Calculated properties

β-Si3N4(0001) with 6.0 OH and 6.0 NH per nm², carrying the product of Mo(cht)(CO)3 → Mo(cht)(CO)2* + CO, reaction Mo(cht)(CO)2* + H2 → Mo(cht)(CO)(H2)* + CO, 1.50 nm² cell, gas at 10 Pa by transition-state theory on optB88-vdW//r2SCAN+rVV10 (remark: not checked against measurements; a lower path may exist; the precursor's own reaction is doubtful; the slab has a lower form) -> log10 of the net turnover frequency in s⁻¹ at 150 °C, neglecting competing reactions -16.1, log10 of the net turnover frequency in s⁻¹ at 250 °C, neglecting competing reactions -12.5, log10 of the net turnover frequency in s⁻¹ at 350 °C, neglecting competing reactions -10.0, log10 of the net turnover frequency in s⁻¹ at 450 °C, neglecting competing reactions -8.2
bare (0001) face of ruthenium, reaction CoCp2 → Co(C5H5)* + C5H5* (CoCp2 = bis(cyclopentadienyl)cobalt) at a full inhibitor layer of butanethiol (bound by BuSH → C4H9S* + ½ H2; 5.7 per nm²), 1.57 nm² surface unit cell, gas-phase pressure of 10 Pa by transition-state theory on optB88-vdW//r2SCAN+rVV10 (remark: not checked against measurements; from a constrained structure, not a true saddle; the final products' energy is unknown; the inhibitors move aside, over an unknown barrier; with estimated vibrations) -> log10 of the net turnover frequency in s⁻¹ at 150 °C, neglecting competing reactions -52.1, log10 of the net turnover frequency in s⁻¹ at 250 °C, neglecting competing reactions -42.3, log10 of the net turnover frequency in s⁻¹ at 350 °C, neglecting competing reactions -35.7
amorphous HfO₂ with 6.7 OH/nm², functionalized by O-H* + MoO₂Br₂ → O-MoO₂Br* + HBr, reaction MoO2Br* + H2 → MoHOBr(OH)*, 1.19 nm² surface unit cell, gas-phase pressure of 10 Pa by transition-state theory on ωB97M-V//r2SCAN+rVV10 (remark: not checked against measurements; one patch of a glass that a learned potential made; the product can fall back, so it assumes a further step that takes 1 s; with estimated vibrations) -> log10 of the net turnover frequency in s⁻¹ at 150 °C, neglecting competing reactions -16.5, log10 of the net turnover frequency in s⁻¹ at 250 °C, neglecting competing reactions -15.6, log10 of the net turnover frequency in s⁻¹ at 350 °C, neglecting competing reactions -15.1, log10 of the net turnover frequency in s⁻¹ at 450 °C, neglecting competing reactions -14.7
bare (111) face of copper, reaction TiI4 → TiI3* + I* at a full inhibitor layer of butanethiol (bound by BuSH → C4H9S* + ½ H2; 6.1 per nm²), less one molecule per cell,, 1.48 nm² surface unit cell, gas-phase pressure of 10 Pa by transition-state theory on optB88-vdW//r2SCAN+rVV10 (remark: not checked against measurements; an inhibitor lifts off the surface, over an unknown barrier; from a constrained structure, not a true saddle; includes a rearrangement of the surface; other bonds change too; the inhibitors move aside, over an unknown barrier; the product can fall back, so it assumes a further step that takes 1 s; the top may be a constrained point on the way into the layer; with estimated vibrations) -> log10 of the net turnover frequency in s⁻¹ at 250 °C, neglecting competing reactions -11.8, log10 of the net turnover frequency in s⁻¹ at 400 °C, neglecting competing reactions -11.5, log10 of the net turnover frequency in s⁻¹ at 550 °C, neglecting competing reactions -11.7
bare Co(0001), reaction Mo(cht)(CO)3 → Mo(cht)(CO)2* + CO* (Mo(cht)(CO)3 = tricarbonyl(cycloheptatriene)molybdenum), 0.84 nm² cell, gas at 10 Pa by transition-state theory on r2SCAN+rVV10 (remark: this method missed its lab check on sticking probabilities) -> log10 of the net turnover frequency in s⁻¹ at 150 °C, neglecting competing reactions 4.2, log10 of the net turnover frequency in s⁻¹ at 250 °C, neglecting competing reactions 4.1, log10 of the net turnover frequency in s⁻¹ at 350 °C, neglecting competing reactions 4.1, log10 of the net turnover frequency in s⁻¹ at 450 °C, neglecting competing reactions 4.1
amorphous Al₂O₃ bearing 7.2 fluorine atoms per square nanometer, reaction [C6H6N]H* + Hf(NMe2)4 → [C6H6N]Hf(NMe2)3* + HNMe2 (Hf(NMe2)4 = tetrakis(dimethylamido)hafnium) at a full inhibitor layer of aniline (bound by aniline → aniline*; 0.9 per nm²), 1.11 nm² surface unit cell, gas-phase pressure of 10 Pa by transition-state theory on HSE06-D3(BJ)//r2SCAN+rVV10 (remark: not checked against measurements; an unconfirmed saddle; one patch of a glass that a learned potential made; the slab has a lower form; with estimated vibrations) -> log10 of the net turnover frequency in s⁻¹ at 150 °C, neglecting competing reactions 4.1, log10 of the net turnover frequency in s⁻¹ at 250 °C, neglecting competing reactions 4.0, log10 of the net turnover frequency in s⁻¹ at 350 °C, neglecting competing reactions 3.1
bare WC(0001), ending in W, reaction HfCp(NMe2)3 → Hf(NMe2)3* + C5H5* (HfCp(NMe2)3 = (cyclopentadienyl)tris(dimethylamido)hafnium), 0.88 nm² cell, gas at 10 Pa by transition-state theory on rev-vdW-DF2//r2SCAN+rVV10 (remark: this method missed its lab check on sticking probabilities; a higher saddle may lie on the way; crowded by its periodic images; the product can fall back, so it assumes a further step that takes 1 s; with estimated vibrations) -> log10 of the net turnover frequency in s⁻¹ at 150 °C, neglecting competing reactions -3.6, log10 of the net turnover frequency in s⁻¹ at 250 °C, neglecting competing reactions -2.9, log10 of the net turnover frequency in s⁻¹ at 350 °C, neglecting competing reactions -2.5, log10 of the net turnover frequency in s⁻¹ at 450 °C, neglecting competing reactions -2.3
methylated amorphous SiO2 (a model of SiOCH), with 2.8 Si-CH3 and 1.4 OH per nm², reaction O-H* + Ru(tmm)(CO)3 → O-Ru(CO)3(tmm·H)* (Ru(tmm)(CO)3 = tricarbonyl(trimethylenemethane)ruthenium) at a full inhibitor layer of (3-aminopropyl)triethoxysilane (bound by APTES + H* → SiC7H18NO2* + C2H6O; 0.7 per nm²), 1.45 nm² cell, gas at 10 Pa by transition-state theory on r2SCAN+rVV10 (remark: not checked against measurements; one patch of a glass that a learned potential made; the product can fall back, so it assumes a further step that takes 1 s; the slab may have a lower form; with estimated vibrations) -> log10 of the net turnover frequency in s⁻¹ at 150 °C, neglecting competing reactions -13.7, log10 of the net turnover frequency in s⁻¹ at 250 °C, neglecting competing reactions -13.7, log10 of the net turnover frequency in s⁻¹ at 350 °C, neglecting competing reactions -13.7
Co native oxide surface model: wurtzite CoO(0001), 5.7 OH/nm², all bridging, reaction MoO2Cl2 → MoO2Cl* + Cl* at a full inhibitor layer of butylphosphonic acid (bound by BuPO3H2 → PC4H10O3* + H*; 2.8 per nm²), 1.40 nm² surface unit cell, gas-phase pressure of 10 Pa by transition-state theory on r2SCAN+rVV10 (remark: not checked against measurements; the product can fall back, so it assumes a further step that takes 1 s; with estimated vibrations) -> log10 of the net turnover frequency in s⁻¹ at 250 °C, neglecting competing reactions -6.0, log10 of the net turnover frequency in s⁻¹ at 400 °C, neglecting competing reactions -7.6, log10 of the net turnover frequency in s⁻¹ at 550 °C, neglecting competing reactions -8.5
amorphous MoO₃, OH coverage 4.1 nm⁻² (native MoOx model), reaction MoCl5 → MoCl4* + Cl* at a full inhibitor layer of acetic acid (bound by AcOH + OH* → C2H3O2* + H2O; 4.1 per nm²), 1.46 nm² surface unit cell, gas-phase pressure of 10 Pa by transition-state theory on r2SCAN+rVV10 (remark: not checked against measurements; a product has no bond to the surface, and might desorb; a structure isn't fully relaxed; from a constrained structure, not a true saddle; may be too low, as electrons probably enter the slab's coarsely sampled conduction band; one patch of a glass that a learned potential made; the product can fall back, so it assumes a further step that takes 1 s; the reference layer relaxed to a lower form; the top may be a constrained point on the way into the layer; with estimated vibrations) -> log10 of the net turnover frequency in s⁻¹ at 250 °C, neglecting competing reactions -0.1, log10 of the net turnover frequency in s⁻¹ at 400 °C, neglecting competing reactions -3.1, log10 of the net turnover frequency in s⁻¹ at 550 °C, neglecting competing reactions -5.0
model native oxide of Cu: Cu₂O(100), bridging OH coverage 5.6 per nm², reaction O-H* + Ru(EtCp)(dmpd) → O-Ru(dmpd)* + EtCpH (Ru(EtCp)(dmpd) = (2,4-dimethylpentadienyl)(ethylcyclopentadienyl)ruthenium), 1.43 nm² surface unit cell, gas-phase pressure of 10 Pa by transition-state theory on HSE06-D3(BJ)//r2SCAN+rVV10 (remark: r2SCAN+rVV10 missed its lab check on sticking probabilities; a higher saddle may lie on the way; an upper limit; crowded by its periodic images) -> log10 of the net turnover frequency in s⁻¹ at 150 °C, neglecting competing reactions -11.7, log10 of the net turnover frequency in s⁻¹ at 250 °C, neglecting competing reactions -9.5, log10 of the net turnover frequency in s⁻¹ at 350 °C, neglecting competing reactions -8.3, log10 of the net turnover frequency in s⁻¹ at 450 °C, neglecting competing reactions -7.3
bare (110) face of molybdenum, reaction Mo(CO)6 → Mo(CO)5* + CO* at a full inhibitor layer of octylphosphonic acid (bound by OctPO3H2 → PC8H18O3* + ½ H2; 5.9 per nm²), 1.54 nm² surface unit cell, gas-phase pressure of 10 Pa by transition-state theory on r2SCAN+rVV10 (remark: not checked against measurements; from a constrained structure, not a true saddle; the final products' energy is unknown; the inhibitors move aside, over an unknown barrier; with estimated vibrations) -> log10 of the net turnover frequency in s⁻¹ at 150 °C, neglecting competing reactions -161.6, log10 of the net turnover frequency in s⁻¹ at 250 °C, neglecting competing reactions -131.4, log10 of the net turnover frequency in s⁻¹ at 350 °C, neglecting competing reactions -110.9
bare W(110), reaction ZrCl4 → ZrCl3* + Cl* at a full inhibitor layer of butanethiol (bound by BuSH → C4H9S* + ½ H2; 6.1 per nm²), 1.48 nm² cell, gas at 10 Pa by transition-state theory on optB88-vdW//r2SCAN+rVV10 (remark: not checked against measurements; from a constrained structure, not a true saddle; the final products' energy is unknown; the top may be a constrained point on the way into the layer; with estimated vibrations) -> log10 of the net turnover frequency in s⁻¹ at 150 °C, neglecting competing reactions -44.3, log10 of the net turnover frequency in s⁻¹ at 250 °C, neglecting competing reactions -35.9, log10 of the net turnover frequency in s⁻¹ at 350 °C, neglecting competing reactions -30.2
bare TiN(100), reaction Ru(tmm)(CO)3 → Ru(tmm)(CO)2* + CO* (Ru(tmm)(CO)3 = tricarbonyl(trimethylenemethane)ruthenium) at a full inhibitor layer of butanoic acid (bound by nPrCOOH → C4H7O2* + ½ H2; 5.6 per nm²), 1.78 nm² cell, gas at 10 Pa by transition-state theory on optB88-vdW//r2SCAN+rVV10 (remark: not checked against measurements; from a constrained structure, not a true saddle; its electronic state is in doubt; the final products' energy is unknown; with estimated vibrations) -> log10 of the net turnover frequency in s⁻¹ at 150 °C, neglecting competing reactions -53.1, log10 of the net turnover frequency in s⁻¹ at 250 °C, neglecting competing reactions -43.4, log10 of the net turnover frequency in s⁻¹ at 350 °C, neglecting competing reactions -36.8
Si₀.₅Ge₀.₅(100) with OH on the Si end and H on the Ge end of each dimer, placed on alternate sides of the row, reaction MoF6 → MoF6* (in which the surface's Si-Ge bond parts), 1.22 nm² surface unit cell, gas-phase pressure of 10 Pa by transition-state theory on r2SCAN+rVV10 (remark: this method missed its lab check on sticking probabilities; a spin crossing wasn't calculated; an electron probably moves on adsorption; its electronic state is in doubt; one random arrangement of the alloy; other bonds change too; the path was followed in a higher electronic state; with estimated vibrations) -> log10 of the net turnover frequency in s⁻¹ at 150 °C, neglecting competing reactions 4.1, log10 of the net turnover frequency in s⁻¹ at 250 °C, neglecting competing reactions 3.8, log10 of the net turnover frequency in s⁻¹ at 350 °C, neglecting competing reactions 3.3, log10 of the net turnover frequency in s⁻¹ at 450 °C, neglecting competing reactions 2.6
amorphous WO₃ with an OH density of 4.1 nm⁻², as a model of native W oxide, reaction [C4H9O3P]H* + MoO2Cl2 → [C4H9O3P]MoO2Cl* + HCl at a full inhibitor layer of butylphosphonic acid (bound by BuPO3H2 + OH* → PC4H10O3* + H2O; 1.4 per nm²), less one molecule per cell,, 1.46 nm² surface unit cell, gas-phase pressure of 10 Pa by transition-state theory on optB88-vdW//r2SCAN+rVV10 (remark: not checked against measurements; a chelated product may be lower; a lower path may exist; from a constrained structure, not a true saddle; one patch of a glass that a learned potential made; the products lie above the transition state; the separated products may be too high; with estimated vibrations) -> log10 of the net turnover frequency in s⁻¹ at 250 °C, neglecting competing reactions -0.8, log10 of the net turnover frequency in s⁻¹ at 400 °C, neglecting competing reactions -0.1, log10 of the net turnover frequency in s⁻¹ at 550 °C, neglecting competing reactions 0.2